First-principles data

| crystal | symmetry | theory | energy of formation [eV per atom] |
|---|---|---|---|
| SrAuSn2 | Cmcm | PET-MAD-S 1.6 (machine-learned potential) | -0.60 |